compound, space group, method, result
GaPTa4, "P4/mcc, #124", r2SCAN meta-GGA, reflectance (450 nm) 52 %; reflectance (550 nm) 54 %; reflectance (633 nm) 56 %; reflectance (650 nm) 56 %
Al8Cu4Y, "I4/mmm, #139", r2SCAN meta-GGA, states at the Fermi level per eV per atom of its element (Y 4d) 0.58; states at the Fermi level per eV per atom of its element (Cu 3d) 0.067; states at the Fermi level per eV per atom of its element (Al 3p) 0.18